Computed values

- amorphous In-Ga oxide (In:Ga = 2:1), O atom (neighbours Ga at 1.90 Å (which has 6 O), Ga at 1.93 Å (5 O), In at 2.06 Å (6 O)), defect-free, quenched sample 2, 1 eV broadening, energy scale calibrated to ZnO's measured peak: LAK with a full core hole on r2SCAN geometries (remark: not checked against measurements; a learned potential made the glass) absolute height of the 1st of 3 peaks in the oxygen K-edge absorption spectrum 0.95 Mb, O K-edge absorption cross section at the 2nd of 3 peaks 0.76 Mb, oxygen K-edge X-ray absorption cross section at peak 3 of 3 0.82 Mb
- diamond cubic Si, substitutional Sn dopant paired with N at an interstitial site (Sn(Si)–Nᵢ), total spin moment of 1 μB in the 0 charge state and 0 μB in the -1 charge state, with a metastable structure in the 0 charge state: HISS (remark: such values missed their lab check) Franck–Condon energy EFC in final charge state 0, from the ground-state geometry of initial charge state -1 0.28 eV, dimensionless Huang–Rhys coupling constant S for the defect relaxing in charge state 0 from its charge -1 geometry 14, effective phonon energy ħΩ in charge state 0, along the 0/-1 configuration coordinate 20 meV, Franck–Condon energy EFC in final charge state -1, from the ground-state geometry of initial charge state 0 0.20 eV, dimensionless Huang–Rhys coupling constant S for the defect relaxing in charge state -1 from its charge 0 geometry 10, effective phonon energy ħΩ in charge state -1, along the 0/-1 configuration coordinate 20 meV
- bare Cu(111) surface, surface Cu atom (bonded to 9 Cu, and to C of the adsorbate; level with the adsorbate-free surface's top heavy atom; one of 5 alike) beside the adsorbed product of the step CCTBA → CO* + C11H10Co2O5* (CCTBA dissociates at its Co-C bond), at a coverage of 1.14/nm²: PBEsol ΔSCF on r2SCAN+rVV10 geometries (remark: its lab check passed, but had no case like this; the product may have lower forms) Cu 2p3/2 binding energy (referenced to the Fermi level, calibrated to one measured line) 933.06 eV, Cu 2p3/2 core-level shift with respect to the substrate line 0.25 eV
- amorphous SiO₂ with a surface fluorine density of 4.1 nm⁻², N atom (bonded to 2 C and Mo) of intact adsorbed Mo(NtBu)2(NMe2)2, at a coverage of 0.69/nm²: r2SCAN ΔSCF on r2SCAN+rVV10 geometries (remark: not checked against measurements; one small patch, and a learned potential made the glass; the surface is metastable, as it has a lower form) N 1s CLS relative to N bonded to 2 C and one Mo in free bis(tert-butylimido)bis(dimethylamido)molybdenum 0.88 eV, initial-state part of the N 1s shift (relative to N bonded to 2 C and Mo in gaseous Mo(NtBu)2(NMe2)2) 1.61 eV, final-state (screening) part of the N 1s shift (relative to N bonded to 2 C and Mo in gaseous Mo(NtBu)2(NMe2)2) -0.73 eV
- ZrO₂ in the polar orthorhombic Pca2_1 phase, (101) film, +3% biaxial strain, homogeneous switching with exchange of the polar and spacer layers: r2SCAN+rVV10 (remark: this method missed its lab check; real films switch at far lower fields) intrinsic Ec from the steepest slope of the path (forward) 3.7 MV/cm, intrinsic coercive field for backward switching, from the steepest slope of the energy path 3.6 MV/cm
- gas-phase ligand exchange Rh(Me-amd)(CO)2 + AlCl3 → RhCl(CO)2 + Al(Me-amd)Cl2, Me-amd: N,N'-dimethylacetamidinate: ωB97X-D3(BJ) entropy change of the reaction at 298 K and 1 bar 17.4 J/(mol K), ΔZPE_rxn 0.2 kJ/mol
- amorphous Ga-Zn-O with Ga:Zn = 1:5, Zn atom (bonded to 4 O; 2.67 Å from the defect) at interstitial H (charge +1; as a hydroxyl; nearest metals Zn at 2.5 Å, Ga at 2.5 Å, Zn at 2.5 Å, Zn at 2.6 Å and Zn at 2.7 Å): LAK on r2SCAN geometries (remark: such values missed their lab check; a learned potential made the glass) C_Q (e²qQ/h) of ⁶⁷Zn 32.7 MHz
- protonolysis reaction WOF₄(g) + CH₃SH(g) → WO(CH₃S)F₃(g) + HF(g): ωB97M-V//ωB97X-D3(BJ) (remark: this method missed its lab check on transition metals' reaction enthalpies) heat of reaction ΔH at 298 K 55.4 kJ/mol, reaction Gibbs free energy (T = 100 °C, p = 1 bar) 59.2 kJ/mol, reaction Gibbs free energy (T = 200 °C, p = 1 bar) 60.3 kJ/mol, reaction Gibbs free energy (T = 300 °C, p = 1 bar) 61.3 kJ/mol, reaction Gibbs free energy (T = 400 °C, p = 1 bar) 62.3 kJ/mol
- glassy InGaZnO₄, O atom (bonded to 2 In and 1 Zn; 2.79 Å from the defect) at an O vacancy holding one H (charge -1; as H on metal; the missing O was bonded to 3 In; nearest metals In at 1.7 Å, In at 1.8 Å, In at 2.2 Å, Zn at 3.1 Å and In at 3.2 Å): r²SCAN (remark: not checked against measurements; a learned potential made the glass; it may ionize in a larger cell; metals trap two of the electrons, and in HSE06 such forms are almost never as stable as charge +1; without the cell's charged background, about 0.2 eV higher per unit of positive charge; with the core hole its sign may differ) O 1s binding energy shift without final-state effects, relative to the O average in the defect-free film -0.65 eV, initial-state ΔBE(O 1s) vs. the same atom without the defect 0.29 eV
- polar orthorhombic (Pca21) ZrO2 with Ca on 6.25% of the cation sites and Nb on 12.5% of the cation sites, stress-free, one quasi-random Zr26Nb4Ca2O64 cell, lowest unconstrained path found for polarization reversal in 32 formula units: GGA-PBEsol (remark: not checked against measurements) switching barrier Eb 20.9 meV per formula unit
- a-HfO₂ dosed with 10.0 HF per nm², starting from the bare surface, recoil ejection of HF from the surface, COM kick to HF along the outward normal, E_recoil = 1.57 eV, 1 F-Hf bond to slab, group's F at depth 1.84 Å from topmost atom, A_cell = 1.19 nm², T = 0 K, one run: r2SCAN molecular dynamics (remark: may be off, as the trajectory didn't conserve energy well; a learned potential made the glass) ΔE_pot(t = 13.3 fs) 0.17 eV, ΔE_pot(t = 28.3 fs) 0.38 eV, ΔE_pot(t = 44.8 fs) 0.55 eV, ΔE_pot(t = 65.8 fs) 0.75 eV, ΔE_pot(t = 92.8 fs) 0.99 eV, ΔE_pot(t = 125.8 fs) 1.10 eV
- α-quartz GeO₂ (P3₁21, #152), Hf replacing Ge paired with Hf replacing Ge (HfGe–HfGe), charge +1, spin 1/2, about C1 symmetry, nucleus: Hf with 4 O at 1.91 to 2.09 Å, part of the defect, 2.09 Å from the atom with the most spin: HSE (remark: a lower, rearranged state exists; the isotropic part lacks core polarization) ¹⁷⁷Hf principal hyperfine coupling constant (smallest in magnitude) -16.9 MHz, intermediate-magnitude principal value of the ¹⁷⁷Hf hyperfine tensor -27.9 MHz, largest-magnitude principal value of the ¹⁷⁷Hf hyperfine tensor -29.6 MHz
- beta-Ga₂O₃, Al replacing Ga paired with Li replacing Ga (AlGa–LiGa), charge -1, spin 1/2, on the Ga site with 4 O at a mean 1.84 Å and the Ga site with 6 O at a mean 2.00 Å, about C1 symmetry, nucleus: Ga with 6 O at 1.93 to 2.09 Å, 2.01 Å from the atom with the most spin: HSE (remark: the isotropic part lacks core polarization) ⁶⁹Ga principal hyperfine coupling constant (smallest in magnitude) -66.3 MHz, intermediate-magnitude principal value of the ⁶⁹Ga hyperfine tensor -66.6 MHz, largest-magnitude principal value of the ⁶⁹Ga hyperfine tensor -69.1 MHz
- 4H-SiC, Be replacing Si (BeSi), 4H structure, net charge -2, C3v-symmetric geometry: r²SCAN average Be–C bond length over 4 bonds to the defect Be 1.904 Å, net spin magnetic moment 0 Bohr magnetons
- wurtzite AlN (P63mc), Hf on Al's site next to interstitial H, charge -1, spin 1/2, about C1 symmetry, nucleus: Al with 4 N at 1.87 to 1.90 Å, 5.25 Å from the atom with the most spin: HSE ²⁷Al quadrupolar coupling constant 2.29 MHz, EFG asymmetry (Vxx − Vyy)/Vzz 0.78, atomic spin population (Voronoi partitioning) 0.009 electrons, atomic s spin population ρs (PAW sphere) 0.003 electrons, Np↑ − Np↓ in the atom's PAW sphere 0.003 electrons
- hydroxylated bixbyite In2O3(111), with 3.4 bridging OH per nm², N atom (in C6H18N3Sn; bonded to 2 C and Sn) of the adsorbed product of the step O-H* + Sn(NMe2)4 → O-Sn(NMe2)3* + HNMe2, coverage 0.56 per nm²: r2SCAN ΔSCF on r2SCAN+rVV10 geometries (remark: its lab check passed, but had no case like this; the product may have lower forms) N 1s binding energy (referenced to the vacuum level of the adsorbate-free surface, calibrated to one measured line) 402.89 eV
- isolated Cr adatom on Au(100): transition-state theory on PBEsol with r2SCAN+rVV10's prefactor (remark: the same calculation in r2SCAN+rVV10 missed its lab check on barriers) adatom hop rate per path along the easy diffusion direction at 25 °C 0.15 s⁻¹, adatom hop rate per path along the easy diffusion direction at 100 °C 77 s⁻¹, adatom hop rate per path along the easy diffusion direction at 250 °C 91000 s⁻¹, adatom hop rate per path along the easy diffusion direction at 400 °C 4.6e+06 s⁻¹
- CH₃OH on the (211) surface of rhodium precovered with 5.6 chlorine atoms per nm², cell cross-section 1.07 nm^2: rev-vdW-DF2 shortest adsorbate-to-substrate O–Rh bond distance 2.22 Å, maximum C–H bond distance in the adsorbate 1.10 Å, C–O bond length in the adsorbate 1.45 Å, O–H bond length in the adsorbate 0.98 Å
- Si₃Ge (P-4m2) doped with tellurium to 3.8×10²⁰ cm⁻³ (3.12% of the germanium sites), non-SOC calculation, ordered alloy host at its undoped r2SCAN lattice constants, periodic neutral impurity array: TASK on r2SCAN geometries (remark: the same calculation in HSE06 missed its lab check; the mass is rough, as the band is strongly mixed; the sampled k-points may miss some valleys) m*e,opt 0.448 m_e, ωp (unscreened) 1.52 eV
- gaseous SnClBr3, name: tribromochlorotin: binary-encounter-Bethe (BEB) theory on Hartree-Fock orbitals with an ωB97M-V threshold (remark: this method missed its lab check) σ_max (total electron-impact ionization) 17.2 Å²
- surface dissociation step SiCl₃F* + * → SiCl₃* + F* on Si/Ti-terminated Ti₅Si₃(0001): optB88-vdW//rev-vdW-DF2 (remark: not checked against measurements; the program warned about an electronic state) surface reaction energy ΔE, each adsorbate in its own cell -1.69 eV
- TS1 for HF cleavage of the Si-N bond in Si(NHSiH₃)(NH₂)₂-NH₂, a Si3N4 cluster model, in the presence of H₃PO₄ in water, 3 further explicit waters, etchant at 1 mol/L, its parts already together, associative path; at this point: Si-O forms: B3LYP-D4/C-PCM interatomic distance r(Si-N) for the bond to the departing group 1.820 Å, magnitude of the imaginary vibrational frequency 103 cm-1, d(Si–O) of the forming bond 2.406 Å, angle between the incoming and leaving groups at the reaction center 74 °
- amorphous In-Ga-O with In:Ga = 3:1, metal with a share of the trapped electrons at interstitial H (charge -1; with two electrons trapped on metals): r²SCAN (remark: such values missed their lab check, which had only other elements; a learned potential made the glass; most sites may ionize in a larger cell; some sites aren't minima in HSE06; most sites include a lasting rearrangement of the glass; most sites are probably less stable than at charge +1) ¹¹⁵In NMR quadrupolar coupling magnitude abs(C_Q), averaged over the 13 sites with 5 In–O bonds each 203 MHz
- gas-phase dissociative ionization e⁻ + MnCp(C2H4)(CO)2 → Mn(C2H4)(CO)2 + Cp⁺ + 2 e⁻: ωB97M-V//ωB97X-D3(BJ) (remark: not checked against measurements; the double hybrid and the other functionals disagree) thermochemical onset at 0 K 11.99 eV